| Compound | Space group | System | Method | Remark | Result |
|---|---|---|---|---|---|
| alpha-quartz silica | P3221 | Ge-C pair (Ge(Si)–C(Si)), global-minimum configuration found for each charge state | HSE06 | not checked against measurements | (+/0) level relative to the valence band maximum 0.91 eV; pressure coefficient of ε(+1/0) − E_V -108 meV/GPa; pressure coefficient of the energy separation from the (+1/0) level up to the CBM 213 meV/GPa |
| the reaction SiH3N(CH3)2* → SiH2N(CH3)2* + H* on Si-terminated C54-TiSi2(111) precovered with 3.7 N(CH3)2 per nm² | - | 1.36 nm² cell | harmonic transition-state theory on optB88-vdW//rev-vdW-DF2 | the same calculation in rev-vdW-DF2 missed its lab check on clean surfaces' barriers; an adsorbed state may be short-lived; it may split as it lands; the layer rearranges into a higher form than its reference, and a lower one may exist; may be too fast, as any rise to the separated fragments isn't counted | log10 of the forward rate constant in s⁻¹ at 200 °C 3.9; log10 of the forward rate constant in s⁻¹ at 300 °C 5.0; log10 of the forward rate constant in s⁻¹ at 400 °C 5.7 |
| Si-H/NH-terminated β-Si3N4(0001) at 6.0 and 6.0 nm⁻² respectively | - | etch step (*N)2(*NH)SiH + HF(g) + H2O(g) → (*N)(*NH)SiHF + *NH + H2O(g) (HF breaking the Si-N back bond (to *N), with H2O as the proton's relay), 1.50 nm² slab model | transition-state theory on rev-vdW-DF2//r²SCAN+rVV10 | r2SCAN+rVV10 missed its lab check on barriers | log base 10 of the per-second reaction rate constant of the adsorbed species at 25 °C -3.0; log base 10 of the per-second reaction rate constant of the adsorbed species at 250 °C 3.6; log base 10 of the per-second reaction rate constant of the adsorbed species at 600 °C 7.2 |
| Ge(111):Cl | - | reaction BH3(g) + Cl* → BH2* + HCl(g) (exchange with a surface group; the two bonds swap partners) at a surface Ge atom, lateral cell area of 1.25 nm² | transition-state theory on HSE06-D3(BJ)//r²SCAN+rVV10 with a CCSD(T) cluster correction | not checked against measurements | log10 of the reaction rate per free site in s⁻¹ from the gas at 1 Torr and 300 °C -17.0; log10 of the reaction rate per free site in s⁻¹ from the gas at 1 Torr and 400 °C -14.2; log10 of the reaction rate per free site in s⁻¹ from the gas at 1 Torr and 500 °C -12.0 |